DFT results

Ge₂NiPt₃Si₂ (Pm), -4.5% (001) biaxial strain, out-of-plane dimension fixed by GGA-PBEsol → calculated bandgap energy 0.0 eV
AgCu₃Zr₂ (P3m1), using the Ti₂AgCu₃ cell parameters by WC → calculated bandgap energy 0.0 eV
ilmenite LiNbO₃, +2.4% isotropic strain within the (0001) plane by GGA-PBEsol → calculated bandgap energy 3.9 eV [experiment: unstrained LiNbO3 (trigonal, R3c): band gap = 4.0 eV]
rock-salt MgS (Fm3̄m) by GW (G0W0 from PBE) → calculated bandgap energy 4.3 eV
S₅SeZn₆ (P3m1), -0.75% isotropic strain within the (0001) plane by HSE06@PBE → calculated bandgap energy 2.7 eV
CaCH₂O₃Cl (C2/m), -0.5% isotropic strain within the (001) plane by r²SCAN → calculated bandgap energy 4.0 eV
GeS₄Sb₂, nanosheet by HSE06@PBE → calculated bandgap energy 0.6 eV
AlAs₂B (R3m), using the AlBP₂ cell parameters by HSE06 → calculated bandgap energy 0.8 eV
NiAgIn (P3m1) by GGA-PBEsol → calculated bandgap energy 0.0 eV
Al₃As₅Ga₃Sb (P3m1), -1% isotropic strain within the (0001) plane by HSE06 → calculated bandgap energy 0.7 eV
luzonite AlGa3As4 (P-43m) by HSEsol → calculated bandgap energy 1.3 eV [experiment: Ga0.75Al0.25As (alloy, F-43m): band gap = 1.81 eV (film, 300 K, direct, reflectivity)]
zinc-blende PbTe by AM05 → calculated bandgap energy 0.6 eV [experiment: PbTe (rock salt, Fm-3m): band gap = 0.31 eV (300 K)]